{"formula": "CdGa4As4Se", "sg": "R3m", "case": "+3% uniaxial strain along [11-20]", "xc": "LDA", "remark": "doubtful: the gap is so narrow that the bands may be crossed or inverted", "calculated min. direct gap [eV]": 0.080}
{"formula": "ScAgO₂", "sg": "P6₃/mmc", "case": "on the lattice of LuAgO2", "xc": "r2SCAN-L", "calculated min. direct gap [eV]": 2.560}